harmonic transition-state theory on RPBE//rev-vdW-DF2 run on reaction Ru(C6H6)(tmm)* → Ru(CH2C(CH)CH2)(C6H6)* + H* on Ru(0001) precovered with 12.6 O per nm², 1.59 nm² cell, tmm: trimethylenemethane (remark: the barrier may be too low, as DFT didn't follow the whole path; any barrier to entering the layer is left out) finished: log10 of the reactive uptake coefficient at 300 °C, excluding site blocking by the layer = -26.8
harmonic transition-state theory on r2SCAN+rVV10//rev-vdW-DF2 run on splitting of surface-bound H₂O into adsorbed OH and one hydrogen adatom on the silicon-terminated (112) face of tetragonal MoSi₂ precovered with 14.5 oxygen atoms per square nanometer, 1.24 nm² cell (remark: the same calculation in rev-vdW-DF2 missed its lab check on clean surfaces' barriers; the layer has a lower arrangement that the search missed; the barrier may be too high, as the path starts above the reactants' lowest state; the surface itself rearranges; the layer rearranges into a higher form than its reference, and a lower one may exist; may include a further rebuilding of the surface; any barrier to entering the layer is left out) finished: log10 of the reactive uptake coefficient at 300 °C, excluding site blocking by the layer = -2.7
harmonic transition-state theory on optB88-vdW//rev-vdW-DF2 run on reaction Cu(acac)2* → Cu(acac)* + acac* on Al-terminated θ-CuAl2(001) precovered with 1.1 acac per nm², 1.83 nm² cell, acac: acetylacetonate (remark: the same calculation in rev-vdW-DF2 missed its lab check on clean surfaces' barriers; the barrier may be far too high, as the path may not begin at the reactant's lowest pose; the surface itself rearranges; may be too fast, as any rise to the separated fragments isn't counted) finished: log10 of the reactive uptake coefficient at 300 °C, excluding site blocking by the layer = 0.0
harmonic transition-state theory on optB88-vdW//rev-vdW-DF2 run on SiH₄* → SiH₃* + H* on Mo(110) already carrying 3.6 × 10¹⁴ Br adatoms/cm², 1.12 nm² cell (remark: the same calculation in rev-vdW-DF2 missed its lab check on clean surfaces' barriers) finished: log10 of the reactive uptake coefficient at 300 °C, excluding site blocking by the layer = 0.0